DFT results

At the SevenNet-l3i5 (machine-learned potential) level, Fe₅Mo₃ (Im-3m, #229) ((111) in-plane biaxial strain of +1.2%) shows a cell volume per atom of 12.8 Å3/atom.